- Sn2Cd2Sb3As [C2]: HSE06 with spin-orbit coupling where it matters, over all directions electron effective mass 0.03 electron masses
- Pd-Ag compound PdAg [P63/mmc]: r2SCAN shear modulus 47 GPa, Young's modulus 126 GPa